Calculated properties

compound	symmetry	case	theory	remark	electron affinity χ [eV]	experiment
rhombohedral BaSnPCl	R3m, #160	2D sheet, thickness 1 layer	rev-vdW-DF2	doubtful	3.86	-
Cd5S4Se	R3m	(11-20) surface, 8.5 Å film	HSE06@PBE	-	4.19	-
ordered Cd0.5Zn0.5S	-	(11-20)-cut slab, around 8 Å in thickness, indices relative to the ordered structure's axes, outermost S exchanged for Te	r2SCAN	-	3.42	-
rhombohedral ordered AlP0.5As0.5	R3m, #160	(11-20) surface plane, thickness t = 11.8 Å	HSE06@PBE	-	4.17	-
chalcopyrite CuGaS2	I-42d	(110) surface, 5.7 Å film	LDA	-	4.52	-
rhombohedral AgCu3O2	R-3m, #166	(0001) surface plane, thickness t = 6.2 Å	PBE	-	4.43	-
monoclinic Ge3Si6C	Cm, #8	(010) surface plane, thickness t = 7.5 Å	PBEsol	-	4.59	-
Li2HCl	R-3m	(11-20) surface, 8.3 Å film	PBE	-	1.81	-
orthorhombic ordered Sn0.5Si0.5O2	Cmmm, #65	(010) surface plane, thickness t = 6.5 Å	PBEsol	-	5.95	-
SrCdSbF	P4/nmm	(100) surface, 4.4 Å film	PBEsol	-	3.25	-
Na2MgSn	P63/mmc	(10-10) surface, 4.3 Å film	PBE	-	2.07	-
InAs	-	(110) film, about 9 Å thick	RPBE+D3(BJ)	-	3.90	-
cubic NaAgO	F-43m, #216	(110) surface plane, thickness t = 6.0 Å	r2SCAN	-	3.31	-
hexagonal trisodium phosphide	-	(0001) surface plane, thickness t = 8.8 Å	LDA	-	1.77	-
antifluorite Li2Se	Fm-3m	(110) surface, 4.3 Å film	MS2	-	1.72	-
zinc-blende aluminium arsenide	-	(110) surface plane, thickness t = 8.1 Å	r2SCAN+rVV10	-	4.21	AlAs (F-43m): electron affinity = 3.5 eV (approximate value)